Calculated properties

| Formula | Space group | Theory | Volume [Å³/atom] |
|---|---|---|---|
| hexagonal Ti₄SnPN₂ | #187 | DFT (r2SCAN) | 13.3 |